Computed values

HISS predicts that an oxygen vacancy (V_O) in the vicinity of the β-Ga2O3(010)/amorphous SiO2 interface (0.9 Å into the β-Ga2O3 layer from interface 1, site with 3 gallium neighbours) (remark: one site in one model; shallow levels aren't counted) has a stable charge with the Fermi level at the VBM of β-Ga2O3 of 2 e and an equilibrium charge state for E_F at E_C of β-Ga2O3 of 0.00 e.